Calculated properties

| crystal | space group | case | theory | remark | surface energy γ [J/m²] |
|---|---|---|---|---|---|
| In4Pd2YLa | Amm2, no. 38 | (010) slab, film thickness 11.4 Å | WC | doubtful: it includes the strain energy of another functional's geometry | 1.23 |
| NiAuSb | F-43m, no. 216 | (110) slab, film thickness 4.2 Å | MACE-MPA-0 (machine-learned potential) | - | 0.72 |
| Cu2Co5 | Immm, no. 71 | (100) slab, film thickness 4.9 Å | AM05 | doubtful: it includes the strain energy of another functional's geometry | 2.80 |
| Co4AgAl5 | P4/mmm | (110) surface, 6.0 Å film | HSE06 | doubtful: it includes the strain energy of another functional's geometry | 2.19 |